Simulation summary

cubic Y2O3 (Ia-3), Si on Y's site next to interstitial O, charge +1, on the Y site with 6 O at 2.25 to 2.33 Å, atom: Y with 7 O at 2.23 to 2.62 Å, 2.6 Å from the defect | PBEsol ΔSCF on r²SCAN geometries (remark: such values missed their lab check, which had only other elements) | Y 3d BE shift referenced to the same crystallographic site in the pristine host 0.35 eV | Y 3d core-level binding energy shift relative to the average over Y sites in the perfect crystal 0.32 eV